DFT results

With DFT-PBEsol, we obtain for Ga$_{4}$Al$_{2}$P$_{3}$As$_{3}$ [Pm] an atomic volume of 21 A^3/atom.
With PBEsol+DMFT, we obtain for Ir$_{4}$Ni [C2/m] (at p = 8 GPa) a largest long-lived d-shell local moment in the paramagnetic state of 0.162 μB, a largest unscreened (instantaneous) d-shell local moment of 1.055 μB and a quasiparticle mass enhancement factor m*/m$_{b}$ of 1.174.
Calculations on HfZr$_{3}$SnO$_{10}$ [R3m] with SCAN+rVV10 (remark: doubtful: it includes the strain energy of another functional's geometry) yield a formation energy of -3.4 eV per atom.
Calculations on YTaO$_{4}$ [Cmc2$_{1}$] (-3% uniaxial strain parallel to [001]) with DFT-PBEsol (remark: doubtful) yield a conduction-band effective mass of 1.74 mₑ.
Calculations on Rb$_{2}$AuCuSe$_{2}$ [C2/m] with DFT-r2SCAN (remark: without LO-TO splitting) yield a highest optical phonon frequency at Γ of 310 cm-1.
Calculations on CISb [Pmmn] with DFT (LDA) yield a theoretical smallest direct gap of 1.924 eV.
With DFT-HSE06, we obtain for SrB2PtO6 [R-3] (-3.6% biaxial strain in the (0001) plane, other dimensions held) a theoretical smallest direct gap of 4.595 eV, a directionally averaged hole effective mass (harmonic mean) of 2.005 mₑ and a mean in-plane stress (negative in compression) of -15.12 GPa.
Calculations on Cd$_{2}$Ge$_{3}$O$_{8}$ [C2/m] (-2.4% uniaxial strain parallel to [100]) with DFT-HSE06 yield a theoretical smallest direct gap of 3.685 eV.